Computed values

We ran r2SCAN on Sn<sub>6</sub>SiGe<sub>3</sub> (space group Imm2) and found that its average DOS within approximately ±0.4 eV of the Fermi level is 0.095 states/eV per atom, its modulus of rigidity (Hill average) is 31.33 GPa, its Young's modulus (Voigt–Reuss–Hill average) is 78.29 GPa, its energy relative to the composition-weighted average of Sn<sub>3</sub>Si<sub>2</sub> and Sn<sub>3</sub>Ge<sub>2</sub> in their Imma forms is 2.545 meV per atom, its Poisson's ratio from the Hill-averaged bulk and shear moduli is 0.249 and its Vickers hardness (empirical model) is 4.731 GPa.
When a (10-10)-oriented surface of BaLaTe<sub>2</sub> (space group R-3m) (slab thickness = 8.0 Å) is calculated with MGGAC, the work function φ is 3.0 eV.